Simulation summary

When Fe2CoB2 [P4/mbm] (j: 1.05, double counting: fixed, bands: r2scan, kelvin: 600) is calculated with r2SCAN+DMFT at 600 K with J = 1.05 eV and a fixed double counting, paramagnetic, with an assumed rate for phonons, the DMFT resistivity in the paramagnetic state at 600 K is 106 μΩ cm. We ran r2SCAN+DMFT at 600 K with a fixed double counting, paramagnetic, with an assumed rate for phonons on Ni2In-type MnNiSi (double counting: fixed, bands: r2scan, kelvin: 600) and found that its DMFT resistivity in the paramagnetic state at 600 K is 203 μΩ cm and its thermopower S (DMFT, PM phase, 600 K) is -11 μV K⁻¹.